Simulation summary

Formula  Space group  Case  Theory  Remark  top zone-centre optical mode [1/cm]
LiCuHfBr6  R3  +0.75% shear strain between [1-100] and [0001]  r²SCAN+D3(BJ)  without LO-TO splitting  253
zeta′-Au₅Sn  -  at a pressure of 15 GPa  PET-OMAD-S (machine-learned potential)  without LO-TO splitting  171
TiNiSb  P4/nmm, tetragonal  -  DFT-PBEsol  without LO-TO splitting  256
Sn₃S₂BrCl  Cm, monoclinic  -  PET-OMat-S (machine-learned potential)  without LO-TO splitting  242